Simulation summary

| Compound | Symmetry | System | Theory | Remark | Result |
|---|---|---|---|---|---|
| gas-phase reaction Al(acac)(CH3)2 → Al(CH3C(O)CHC(CH2)O)(CH3) + CH4 | - | acac: acetylacetonate | rev-vdW-DF2//PBE0-D3(BJ) | the same calculation in ωB97M-V missed its lab check | reaction enthalpy at 298 K 90.5 kJ mol⁻¹ |
| reduced-density amorphous InGaZnO4 (ρ = 4.75 g cm⁻³) | - | O atom (bonded to 2 Ga and 1 Zn; 3.45 Å from the defect) at interstitial H (charge +1; as a hydroxyl; nearest metals Ga at 2.5 Å, Ga at 2.5 Å, Zn at 2.6 Å, In at 2.9 Å and In at 3.2 Å) | r2SCAN | not checked against measurements; a learned potential made the glass; the structure isn't a minimum in HSE06; without the cell's charged background, about 0.2 eV higher per unit of positive charge; with the core hole its sign may differ | O 1s binding energy shift in the initial-state approximation, relative to the O mean in the pristine film 0.30 eV; ΔEB(O 1s, initial state) with respect to the same site in the defect-free cell 0.15 eV |
| the aqueous oxidation of the Ge-Si bond of GeH2(SiH3)-SiH3 (a cluster model of SiGe) by H2O2 with F⁻ | - | 3 further explicit waters, etchant at 1 mol/L, its parts already together, multistep oxidation | ωB97M-V/SMD//B3LYP-D4 | this method missed its lab check; ωB97M-V's barriers for Ge and SiGe are far above those from measured etch rates | free energy of activation ΔG_act (25 °C, max. rise from reactants or any prior minimum) 95.2 kJ mol⁻¹; log10(k_Eyring/s⁻¹) per bond at 25 °C with 1 mol/L pre-associated etchant -3.9 |
| zinc-blende GeSi | F-43m | Cu(Ge) center | r2SCAN | - | nearest-neighbour distance dNN of Cu (neighbour: Si), charge -1 2.23 angstrom; copper displacement from the lattice site in the -1 charge state 0.05 angstrom; nearest-neighbour distance dNN of Cu (neighbour: Si), charge -2 2.22 angstrom; copper displacement from the lattice site in the -2 charge state 0.02 angstrom |
| a-HfO2 with an OH site density of 6.7 sites/nm² | - | CF3COOH adsorbed, supercell area of 1.19 nm² | transition-state theory on ωB97M-V//r²SCAN+rVV10 | not checked against measurements; one patch of a glass that a learned potential made | Arrhenius activation energy of molecular desorption at 250 °C 1.11 eV; lg(k_des/s⁻¹), molecular desorption, T = 150 °C 4.9; lg(k_des/s⁻¹), molecular desorption, T = 250 °C 7.5; lg(k_des/s⁻¹), molecular desorption, T = 350 °C 9.2; lg(k_des/s⁻¹), molecular desorption, T = 450 °C 10.4 |
| gas-phase dissociation SiMe2(nBu)⁻ → SiMe(nBu)⁻ + CH3 | - | - | ωB97M-V//ωB97X-D3(BJ) | not checked against measurements | energy change on dissociation at 0 K 3.23 eV |
| α-cristobalite SiO2(101) with 4.9 single silanols per nm² | - | O atom (bonded to C and Al; accepting 2 H bonds from O) of intact adsorbed AlMe2(OiPr), coverage 0.61 per nm² | r²SCAN ΔSCF on r²SCAN+rVV10 geometries | its lab check passed, but had no case like this | O 1s XPS binding energy referred to the vacuum level of the surface before adsorption and calibrated to a single measured peak 536.86 eV; O 1s CLS relative to the substrate component -1.12 eV; O 1s XPS shift due to initial-state effects, measured from the substrate's own peak -0.71 eV; O 1s final-state shift vs. the substrate line -0.41 eV |
| Y/Nb co-substituted Pca2₁ HfO2 (Y on 6.25% of cation sites, Nb on 6.25% of cation sites) | - | (001) film, +2% biaxial strain, Hf28Y2Nb2O64 SQS cell, single domain, axis 1 = long axis, axis 3 ∥ P (fluorite reference) | r2SCAN | not checked against measurements | d33,eff of a clamped film along the film normal -6.60 pm/V |
| cubic Sc2O3 | Ia-3 | H(i)–V(Sc) complex, charge -2, on the Sc site with 6 O at 2.08 to 2.16 Å, atom: O with 1 H at 0.99 Å and 3 Sc at 2.17 to 2.23 Å, 1.0 Å from the defect | PBEsol ΔSCF on r²SCAN geometries | such values missed their lab check | ΔBE(O 1s) vs. defect-free bulk 0.99 eV |
| gaseous RhMe2⁺ | - | triplet, cation of: dimethylrhodium | r²SCAN-D4//ωB97X-D3(BJ) | the singlet is spin-contaminated, so the true gap may differ much; a ground state's spin is unsure | singlet energy relative to the triplet (without ZPE) 0.09 eV |
| monoclinic (P21/c) ZrO2 with Ba on 6.25% of the cation sites and compensating vacancies on 3.12% of the O sites | - | clamped to the polar phase's (111) plane at +2% biaxial strain, in its own lowest orientation, one quasi-random Zr30Ba2O62 cell | r²SCAN+rVV10 | - | effective coordination number (ECN) of Ba 6.3; average bond length of Ba 2.604 angstrom; effective coordination number (ECN) of Zr 6.5; average bond length of Zr 2.136 angstrom; effective coordination number (ECN) of O 3.2; average bond length of O 2.136 angstrom |
| C2H2* → CHC* + H* on the Si-terminated Mo3Si(110) surface | - | - | optB88-vdW//rev-vdW-DF2 | not checked against measurements | reaction energy for separately adsorbed reactants and products 0.61 eV |
| a free-standing (100) film of 5 cation layers cut from cubic (fluorite, Fm-3m) CeO2 | - | bare | HSE06 on r²SCAN+rVV10 geometries | not checked against measurements; the k-mesh can miss a band edge | mean ionization potential (IP) of the top and bottom surfaces 7.87 eV; E_vac − E_CBM averaged over both faces 4.69 eV; computed electronic band gap (counting any surface states) 3.2 eV |
| NiSi | Pnma | free-standing 0.64 nm diameter [100] nanowire, 14 atoms per repeat, as Ni7Si7, 300 K, current along the wire, by projection on atomic spheres | r2SCAN | partly reconstructed from the ideal cut; magnetic here, unlike the bulk, perhaps spuriously; functionals differ widely on its moments; another spin state competes | ballistic conductance projected onto the under-coordinated atoms, normalised to the total 98.0 % |
| interstitial N2 in an amorphous In–Ga–Zn oxide with atomic ratio In:Ga:Zn = 10:1:1 | - | void-adjacent site where it sits as molecular N2 in charge state 0, one N bonded to In at 2.61 Å and the other to no metal, EF at the CBM, relative to N2 gas | HISS | a learned potential made the glass; not checked against measurements; without dispersion; one site in one model | energy of formation for charge state 0 1.70 eV |
| 5-layer stack of BN in Ab Bc Ca Ab Bc stacking | - | site order: bottom to top, uppercase = anion | rev-vdW-DF2 with spin-orbit coupling | not checked against measurements | conduction band minimum at M relative to the top vacuum level -1.604 eV; CBM weight on layer 1 from the bottom 1 %; CBM weight on layer 2 from the bottom 6 %; CBM weight on layer 3 from the bottom 21 %; CBM weight on layer 4 from the bottom 39 %; CBM weight on layer 5 from the bottom 33 % |
| InPd5Se | P4/mmm | r²SCAN geometry | r²SCAN + SOC | - | product of bulk resistivity and electron mean free path for current along a, with constant mean free path 19.5 ×10⁻¹⁶ Ω m²; (ρ₀λ)_c, constant mean free path 18.6 ×10⁻¹⁶ Ω m²; ρ0λ from the directionally averaged conductivity in the constant-mean-free-path approximation 19.2 ×10⁻¹⁶ Ω m² |
| Al7InN8 | Cm | Ag(Al) center, ordered compound, not a random alloy, Wyckoff site 2a, 4 × N at d_avg = 1.91 Å | r2SCAN | - | nearest-neighbour distance dNN of Ag (neighbour: N), charge -1 2.16 angstrom; silver displacement from the lattice site in the -1 charge state 0.03 angstrom; nearest-neighbour distance dNN of Ag (neighbour: N), charge -2 2.27 angstrom; silver displacement from the lattice site in the -2 charge state 0.13 angstrom |
| Rb3Au7 | Cmmm | r2SCAN structure, axes a < c < b | r²SCAN + SOC + Boltzmann transport with a constant mean free path | not checked against measurements | transverse Lorentz-force magnetoresistance Δρ/ρ (mean over three axes, B × MFP = 100 T nm) 2.1 %; transverse Lorentz-force magnetoresistance Δρ/ρ (mean over three axes, B × MFP = 1000 T nm) 66 %; longitudinal Lorentz-force magnetoresistance Δρ/ρ0 (three-axis mean, B × mean free path = 100 T nm) 0.71 %; longitudinal Lorentz-force magnetoresistance Δρ/ρ0 (three-axis mean, B × mean free path = 1000 T nm) 17 % |
| amorphous Si3N4 with 4.3 NH2 and 4.3 NH per nm² | - | reaction N-H* + Mo(NMe2)4 → N-Mo(NMe2)3* + HNMe2 (Mo(NMe2)4 = tetrakis(dimethylamido)molybdenum), 1.16 nm² cell | r²SCAN+rVV10 | not checked against measurements; a structure isn't fully relaxed; its edge-sharing tetrahedra may be unusually reactive; one patch of a glass that a learned potential made; the gaseous product is hardly bound there; the slab has a lower form | reaction energy from the separated reactants to the adsorbed products -0.35 eV |
| adsorbed PF3 on the Si-terminated (011) facet of IrSi (axes chosen so that b < a < c) | - | - | optB88-vdW//rev-vdW-DF2 | the same calculation in rev-vdW-DF2 missed its lab check | adsorbate binding energy (negative = attractive) -1.26 eV; E_f [HF(g)/PH3(g)/H2(g) reference] -2.80 eV |
| one Co atom on suspended single-layer 1H-MoSe2 with two vertically aligned Se vacancies, one per face | - | as adsorbed | r²SCAN+rVV10 | - | QTAIM charge of Co 0.24 e; Co magnetic moment (Hirshfeld) 2.06 μB; total spin magnetic moment 3 μB; minimum Co–Mo distance 2.53 angstrom |
| H-free a-SiO_xC_y with 9 at.% C (cell composition Si42C10O64) | - | reaction Si-O + H2 → Si-H + H-O of one molecule with one Si-O bond, at one Si–O–Si linkage of 125°, 1.7 Å breaking bond selected for a low-energy saddle point, target Si bonded to 3 O and 1 C, leaving O to 2 Si | PBE0-D3(BJ) on r²SCAN+rVV10 geometries | not checked against measurements; the glass is a bond-switching model | initial-state energy (molecule next to the bond) referenced to the free gas and the bare glass -0.14 eV |
| O-precovered Ru(0001) (0.25 ML, hcp sites, 2×2) | - | surface Ru atom (bonded to 9 Ru, and to I of the adsorbate; 1.2 Å below the adsorbate-free surface's top heavy atom) beside intact adsorbed EtI, adsorbed at a surface density of 0.99 × 10¹⁴ per cm² | r²SCAN on r²SCAN+rVV10 geometries | - | ground-state Bader charge of Ru -0.01 e; Q_Bader of Ru (final state, incl. core-hole charge) -0.30 e |
| SiH4 adsorbate on hydroxylated α-phase Al2O3(0001) with surface densities of 5.1 nm⁻² terminal OH and 5.1 nm⁻² bridging OH | - | not dissociated, surface concentration 0.73E14 cm-2 | ωB97M-V//r²SCAN+rVV10 | not checked against measurements | electronic adsorption energy ΔE_ads, exothermic negative -0.30 eV |
| gaseous TaF3(OH)⁻ | - | singlet, anion of: trifluoro(hydroxo)tantalum | ωB97X-D3(BJ) | - | center-to-ligand d_min(Ta–F) 1.914 angstrom; longest Ta(center)–F(ligand) distance 1.932 angstrom; distance between the tantalum and oxygen atoms 1.957 angstrom; smallest fluorine–tantalum–fluorine angle 89 deg; largest F–Ta–F bond angle 179 deg; smallest F–Ta–O bond angle 88 deg |
| gas-phase dissociation BMe(PH3) → B(PH3) + CH3 | - | - | PBE0-D3(BJ)//ωB97X-D3(BJ) | not checked against measurements; a ground state's spin is unsure | energy required to break the bond at T = 0 K 3.89 eV |
| the reaction Mo(NH)(OH)* → MoO(NH)* + H* on Mo/N-terminated β-Mo2N(001) | - | - | optB88-vdW//rev-vdW-DF2 | the same calculation in rev-vdW-DF2 missed its lab check | forward activation barrier from the adsorbed reactant 0.93 eV |
| the gas-phase dissociative electron attachment e⁻ + CH2ClI → CH2I⁻ + Cl | - | - | PBE0-D3(BJ)//ωB97X-D3(BJ) | not checked against measurements | thermochemical onset at 0 K 2.35 eV |
| elementary step CHNC(CH3)NCH* → CHNC(CH3)NC* + H* at the Al/Co-terminated (110) surface of CoAl | - | - | harmonic transition-state theory on optB88-vdW//rev-vdW-DF2 | the same calculation in rev-vdW-DF2 missed its lab check on barriers | log10(kf/s⁻¹) at 200 °C 10.8; log10(kf/s⁻¹) at 300 °C 11.2; log10(kf/s⁻¹) at 400 °C 11.5; log10 kb (s⁻¹ per site, unit coverages) at 300 °C 5.4 |
| gaseous Pd(allyl)(NH2) | - | name: (allyl)(amido)palladium | binary-encounter-Bethe (BEB) theory on Hartree-Fock orbitals with an ωB97M-V threshold | not checked against measurements; Hartree-Fock's electronic state may differ from DFT's | total electron ionization cross section at 8 eV 0.0243 Å²; total electron ionization cross section at 10 eV 0.492 Å²; total electron ionization cross section at 12 eV 1.13 Å²; total electron ionization cross section at 15 eV 2.68 Å²; total electron ionization cross section at 20 eV 5.70 Å²; total electron ionization cross section at 30 eV 10.2 Å² |
| O vacancy with added NH near the a-HfO2/a-InGa3Zn2O8 interface | - | distance from interface 1 into the amorphous HfO2: 0.2 Å | HSE06 | one site in one model; shallow levels aren't counted; the passivant doesn't stay bonded at the defect; includes a wider rearrangement of the stack | stable defect charge at EF − EV = 0, with EV that of a-InGa3Zn2O8 4 e; defect charge state with the Fermi level at the conduction band edge of amorphous InGa3Zn2O8 0.00 e |